DFT results

Formula & Method & Work of separation [J m-2] & Shortest interfacial contact distance [angstrom] & Interface dipole potential step ΔV [eV] \\
\hline
Ia-3d Gd3Ga5O12(110) on Pm-3m BaZrO3(110) & r2SCAN+rVV10 & 2.08 & 1.83 & -0.69 \\